First-principles data

When Ti3Ta (phase not stated) is measured, the band gap is 0 eV (a metal, no gap).
Q: What does r2SCAN meta-GGA give for Ti3Ta intermetallic (space group Cmcm, orthorhombic)?
A: The calculated band gap with spin-orbit coupling is 0.00 eV.

Task: estimate the r2SCAN+rVV10 result for Fr2Ag2ZrTe4 (space group C222).
Answer: calculated band gap 1.7 eV

Q: What does r2SCAN meta-GGA give for ZrTiMoPt (space group F-43m)?
A: The shear modulus is 81.0 GPa, the Young's modulus is 213 GPa, the Poisson ratio is 0.31, the density is 10.6 g/cm³, the hydrostatic bulk modulus is 188 GPa and the universal anisotropy index is 0.20.

Q: What does r2SCAN meta-GGA give for ilmenite-type ZnGeO3 (space group R-3)?
A: The electron mass (in the ab plane) is 0.26 m_e and the electron mass (along c) is 0.27 m_e.